First-principles data

compound & space group & functional & result \\
\hline
orthorhombic NaKTe & Pnma, orthorhombic & r2SCAN+rVV10 & Bader volume averaged over K sites 23.8 Å^3; Bader volume averaged over Na sites 10.9 Å^3; Bader volume averaged over Te sites 64.9 Å^3 \\
hexagonal Cu$_3$Pt$_2$Y & P6/mmm, hexagonal & DFT-r2SCAN & zz component of the Y electric-field-gradient tensor in its principal axis system 15.0 ×10²¹ V/m²; EFG asymmetry parameter η at the Y site 0.00; zz component of the Cu electric-field-gradient tensor in its principal axis system 5.19 ×10²¹ V/m²; EFG asymmetry parameter η at the Cu site 0.35; magnitude of the Cu quadrupole coupling constant 27.6 MHz; highest Cu NQR frequency 14.1 MHz \\
orthorhombic HfSc$_4$Y & Amm2, orthorhombic & DFT-r2SCAN & free-carrier plasma frequency 2.66 eV; root-mean-square Fermi velocity 2.42 ×10⁵ m/s; ρ$_{0λ}$ product 17.8 ×10⁻¹⁶ Ω m²; minimum plasma frequency 1.68 eV; maximum plasma frequency 3.42 eV; product of bulk resistivity and mean free path (ρ$_{0λ}$) along the optimal axis 11.0 ×10⁻¹⁶ Ω m² \\
tetragonal Sn$_2$Zr$_2$Sc & P4/mbm, tetragonal & DFT-r2SCAN & reflectivity for light of wavelength 450 nm 44 %; reflectivity for light of wavelength 550 nm 47 %; reflectivity for light of wavelength 633 nm 47 %; reflectivity for light of wavelength 650 nm 48 % \\
cubic Fe$_3$Cr & Pm-3n, cubic & DFT-r2SCAN & λ$_{dip}$ (reflectance) 450 nm; R at the reflectance dip 53 % \\
triclinic Cr$_2$CoRbO$_8$ & P-1, triclinic & r2SCAN+U & m*$_h$ (8° off [1−10]) 2.0 mₑ; m*$_h$ (5° off [110]) 9.6 mₑ \\
CaAg2F8 & I422 & DFT-r2SCAN & zz component of the Ag electric-field-gradient tensor in its principal axis system -22.4 ×10²¹ V/m²; EFG asymmetry parameter η at the Ag site 0.11; zz component of the Ca electric-field-gradient tensor in its principal axis system 0.63 ×10²¹ V/m²; EFG asymmetry parameter η at the Ca site 0.00; magnitude of the Ca quadrupole coupling constant 0.620 MHz; highest Ca NQR frequency 0.133 MHz \\
cubic InAgCaSr & F-43m, cubic & DFT-r2SCAN & average net Bader charge per Sr atom 1.28 e; average net Bader charge per Ca atom 1.34 e; average net Bader charge per Ag atom -1.17 e; average net Bader charge per In atom -1.45 e \\
orthorhombic Mn$_3$MoW$_2$B$_4$ & Amm2, orthorhombic & DFT-r2SCAN & zz component of the W electric-field-gradient tensor in its principal axis system -6.58 ×10²¹ V/m²; EFG asymmetry parameter η at the W site 0.26; zz component of the Mo electric-field-gradient tensor in its principal axis system 2.43 ×10²¹ V/m²; EFG asymmetry parameter η at the Mo site 0.96; magnitude of the Mo quadrupole coupling constant 1.29 MHz; highest Mo NQR frequency 0.344 MHz \\
tetragonal Pt$_2$NiSc$_3$ & P4/mmm, tetragonal & DFT-r2SCAN & formation energy -1.0 eV/atom \\
orthorhombic In$_6$Ni$_3$Ce & Pmmn, orthorhombic & DFT-r2SCAN & Bader volume averaged over Ce sites 22.8 Å^3; Bader volume averaged over Ni sites 15.2 Å^3; Bader volume averaged over In sites 21.8 Å^3 \\
SnP2N4 & Cmm2 & DFT-r2SCAN & tin 5s occupation number per atom 1.7; DOS-weighted average of E − E$_{VBM}$ over occupied Sn 5s states -4.46 eV; tin 5p occupation number per atom 1.3; DOS-weighted average of E − E$_{VBM}$ over occupied Sn 5p states -3.23 eV; phosphorus 3p occupation number per atom 1.4; DOS-weighted average of E − E$_{VBM}$ over occupied P 3p states -7.24 eV \\